{"formula": "amorphous gallium-zinc oxide (1:5 Ga:Zn)", "case": "O atom (bonded to 4 Zn; 3.30 Å from the defect) at an O vacancy (charge 0; the missing O was bonded to 4 Zn; nearest metals Zn at 1.5 Å, Zn at 1.6 Å, Zn at 2.3 Å, Zn at 2.4 Å and Zn at 3.6 Å)", "xc": "r2SCAN", "remark": "not checked against measurements; a learned potential made the glass; with the core hole its sign may differ", "O 1s binding energy shift without final-state effects, relative to the O average in the defect-free film [eV]": 0.10, "initial-state ΔBE(O 1s) vs. the same atom without the defect [eV]": 0.00}
{"formula": "PH3 adsorbed on Al-terminated theta-CuAl2(001)", "xc": "r2SCAN+rVV10//rev-vdW-DF2", "remark": "the same calculation in rev-vdW-DF2 missed its lab check", "binding energy to the surface (negative if bound) [eV]": -0.59}
{"formula": "Ru(10-11)-mediated cleavage of adsorbed cyclo[CH(O)CHCHCHCH] into surface-bound C5H5 and O fragments", "xc": "harmonic transition-state theory on optB88-vdW//rev-vdW-DF2", "remark": "the same calculation in rev-vdW-DF2 missed its lab check on barriers", "log10 of the rate constant of the forward reaction in s⁻¹ at 200 °C": 7.7, "log10 of the rate constant of the forward reaction in s⁻¹ at 300 °C": 8.7, "log10 of the rate constant of the forward reaction in s⁻¹ at 400 °C": 9.4, "log10 of the reverse rate coefficient in s⁻¹ per surface site at 300 °C, for unit coverages of the reacting species": -2.5}
{"formula": "atomic oxygen on the bare GaP(110) surface", "case": "coverage of 0.80 nm⁻²", "xc": "r2SCAN+rVV10", "remark": "a bond of the surface opens", "net atoms-in-molecules (Bader) charge on the adsorbate [e]": -1.46, "vacuum-level change caused by the adsorbate [eV]": -0.04, "unsigned net spin moment of the adsorbate by Hirshfeld population analysis [μB]": 0.00}
{"formula": "Sr-doped polar orthorhombic ZrO2 (Pca2₁) with Sr on 3.12% of cation sites and charge-compensating vacancies on 1.56% of O sites", "case": "ε = +2% (biaxial), (001) film, Zr31SrO63 SQS supercell, uniform P reversal along the tetragonal-mediated path", "xc": "r2SCAN+rVV10", "remark": "not checked against measurements; the tetragonal structure is no minimum here, so the path may pass by others", "switching barrier Eb [meV per formula unit]": 35.5, "reaction energy of polarization switching, E_final − E_initial, without dopant rearrangement [meV per formula unit]": 19.0, "c-axis spontaneous polarization, half the polarization change on switching [μC cm⁻²]": 40.7}
{"formula": "a-AlOF", "case": "reaction Al* + 3 F* + 2 Ga(NMe2)3(g) → Al vacancy + AlF(NMe2)2(g) + 2 GaF(NMe2)2(g) at a top Al atom (originally bonded to 4 F and 2 O), after surface restructuring, in a cell of 1.39 nm²", "xc": "HSE06-D3(BJ)//r2SCAN+rVV10", "remark": "r2SCAN+rVV10 missed its lab check on which materials etch; one site of one small amorphous model", "overall energy of reaction per atom etched [eV]": 5.79}
{"formula": "wurtzite AlN with 16.7% Sc on the cation sublattice, the Sc atoms occupying only every other basal plane", "case": "zero stress, Al40Sc8N48 supercell, lowest-energy unconstrained polarization switching path found for 48 formula units", "xc": "LDA", "remark": "not checked against measurements", "switching barrier Eb [meV per formula unit]": 82.0}
{"formula": "In-Ga-Zn oxide (amorphous, 10:1:1 metal atomic ratio)", "case": "O atom (neighbours Ga at 1.87 Å (which has 4 O), In at 2.09 Å (5 O), In at 2.10 Å (4 O); 2.35 Å from the defect) at an O vacancy (charge 0; the missing O was bonded to 3 In; nearest metals In at 1.7 Å, In at 2.1 Å, In at 2.1 Å, In at 3.1 Å and In at 3.6 Å), 1 eV line broadening, absolute energy scale set by the measured peak of ZnO", "xc": "LAK with a full core hole on r2SCAN geometries", "remark": "such values missed their lab check; a learned potential made the glass", "oxygen K-edge photoabsorption onset (defined by σ reaching 0.25 Mb) [eV]": 531.20, "spectral centroid Ec of the oxygen K-edge absorption in the range 528 to 548 eV [eV]": 538.55, "energy of the sole O K-edge XANES peak [eV]": 534.3}
{"formula": "unmodified copper (100)", "case": "ordered monolayer of the thiol C12H23F3S (R-SH → RS* + ½ H2, R = 12,12,12-trifluorododecyl), Γ = 3.94 molecules nm⁻², 1/cell", "xc": "rev-vdW-DF2", "remark": "this kind of calculation missed its lab check; without the metal adatoms that real thiolates bind; such changes were mostly too negative", "work-function modification Δϕ due to the coating [eV]": -0.37}
{"formula": "the aqueous equilibrium C8H5O4⁻ ⇌ C8H4O4²⁻ + H⁺", "case": "ligand, in any protonation state: phthalate", "xc": "r2SCAN-D4/SMD//B3LYP-D4 with 12 explicit outer waters", "remark": "the method's mean absolute error on like measurements is 2.0 log units", "pK_a at 25 °C": 2.4}
{"formula": "a-SiO2 with an OH site density of 4.1 sites/nm²", "case": "AlCl3 adsorbed on a full inhibitor layer of (dimethylamino)trimethylsilane (bound by SiMe3(NMe2) + H* → SiC3H9* + C2H7N; 2.8 per nm²), 1.45 nm² surface unit cell", "xc": "transition-state theory on rev-vdW-DF2//r2SCAN+rVV10", "remark": "not checked against measurements; one patch of a glass that a learned potential made; the slab has a lower form; with estimated vibrations", "kB T² d ln k_des/dT for molecular desorption at 250 °C [eV]": 0.68, "log10 of the molecular desorption rate constant in s⁻¹ at 150 °C": 9.4, "log10 of the molecular desorption rate constant in s⁻¹ at 250 °C": 11.0, "log10 of the molecular desorption rate constant in s⁻¹ at 350 °C": 12.0}
{"formula": "NiCl2 + CH3 → NiCl + CH3Cl (abstraction, gas phase)", "xc": "transition-state theory with Eckart tunneling on PBE0-D3(BJ)//ωB97X-D3(BJ)", "remark": "not checked against measurements; overstated, as the saddle lies below the reactants", "log10 k_HPL at 100 °C (k in cm³/molecule/s)": -10.8, "log10 k_HPL at 200 °C (k in cm³/molecule/s)": -10.5, "log10 k_HPL at 300 °C (k in cm³/molecule/s)": -10.5, "log10 k_HPL at 400 °C (k in cm³/molecule/s)": -10.6}
{"formula": "diamond cubic silicon", "sg": "Fd-3m, No. 227", "case": "In–vacancy pair (v_{Si}–In_{Si}), charge -2, spin 1/2, about C2h symmetry, nucleus: Si with 4 Si at 2.35 to 2.36 Å, 3.92 Å from the atom with the most spin, mean of 4 alike", "xc": "r2SCAN on HSE06 geometries", "net unpaired spin inside the atomic Voronoi polyhedron [electrons]": 0.014}
{"formula": "NH2/NH-terminated amorphous Si3N4 (4.3 NH2/nm², 4.3 NH/nm²)", "case": "1-hexyne adsorbed, 1.16 nm² surface unit cell", "xc": "r2SCAN+rVV10", "remark": "not checked against measurements; one patch of a glass that a learned potential made; the slab has a lower form", "ΔE_ads for the molecularly adsorbed state (negative = stable) [eV]": -0.79}
{"formula": "bare W(110) slab", "case": "bis(tert-butylimido)bis(dimethylamido)molybdenum adsorbed on a full inhibitor layer of aniline (bound by aniline → C6H6N* + ½ H2; 2.0 per nm²), 1.48 nm² surface unit cell", "xc": "transition-state theory on r2SCAN+rVV10", "remark": "not checked against measurements; with estimated vibrations", "kB T² d ln k_des/dT for molecular desorption at 250 °C [eV]": 1.04, "log10 of the pre-exponential for desorption of the adsorbed molecule without reaction, in s⁻¹, at 250 °C": 19.7, "log10 of the molecular desorption rate constant in s⁻¹ at 150 °C": 7.3, "log10 of the molecular desorption rate constant in s⁻¹ at 250 °C": 9.7, "log10 of the molecular desorption rate constant in s⁻¹ at 350 °C": 11.3}
{"formula": "fluorine interstitial defect in a-In-Ga-O, In/Ga = 1/5", "case": "q = -1, Ga–F–Ga bridging fluoride, bond lengths 1.98 and 2.01 Å", "xc": "r2SCAN", "remark": "a learned potential made the glass", "highest harmonic frequency from a partial Hessian of the defect atoms only [1/cm]": 381, "net atomic charge of that F from Bader analysis [e]": -0.80}